Calculated properties

Q: What does vdW-DF2 give for Al5As2Sb3 in Cm (remark: doubtful: it includes the strain energy of another functional's geometry)?
A: The formation energy is -0.42 eV/atom.

Q: What does r²SCAN give for Mo₂W₄Nb₃Ta₃ in I4/mmm?
A: The formation energy is -0.10 eV/atom.

Q: What does optPBE-vdW give for Sn₂PbCs₂Te₄ in C2/m (remark: doubtful: it includes the strain energy of another functional's geometry)?
A: The formation energy is -0.65 eV/atom.

Q: What does HSE give for Sr2PtAuAl12 in I4/mmm?
A: The formation energy is -0.45 eV/atom.

Task: estimate the GGA-PBEsol result for Hg₄BeTe₅ in Cm.
Answer: formation energy -0.16 eV/atom

Q: What does HSE give for Ir₄La₈Ba in C2/m (remark: doubtful: it includes the strain energy of another functional's geometry)?
A: The formation energy is -0.62 eV/atom.

Task: estimate the rev-vdW-DF2 result for Sn₄SO₂Se₃Te₂ in Pm.
Answer: formation energy -0.50 eV/atom

Task: estimate the MACE-MPA-0 (machine-learned potential) result for Ga₄Au₃ZnMg₂Sr₂ in Cm.
Answer: formation energy -0.53 eV/atom

Task: estimate the SG4 result for Al₂InNP₂ in Imm2 (remark: doubtful: it includes the strain energy of another functional's geometry).
Answer: formation energy -0.46 eV/atom

Task: estimate the OFR2 result for Zr₇HfTi in P6̄m2.
Answer: formation energy 0.01 eV/atom

Task: estimate the LDA result for Sn₂SrTe₃ in P3̄m1 (remark: doubtful: it includes the strain energy of another functional's geometry).
Answer: formation energy -0.71 eV/atom

Task: estimate the GGA-PBEsol result for NbZr₄C₂N₃ in R3m.
Answer: formation energy -1.40 eV/atom

Task: estimate the PET-OMat-S (machine-learned potential) result for AlCu₄Y₅ in P4/mmm.
Answer: formation energy -0.29 eV/atom

Task: estimate the PET-OMAD-S (machine-learned potential) result for β-OsP4 in P-1.
Answer: formation energy -0.44 eV/atom

Task: estimate the r²SCAN result for ZrHf₅C₃N₃ in Amm2.
Answer: formation energy -1.58 eV/atom

Task: estimate the LDA result for In2Ga6As3PSb4 in Fmm2 (remark: doubtful: it includes the strain energy of another functional's geometry).
Answer: formation energy -0.17 eV/atom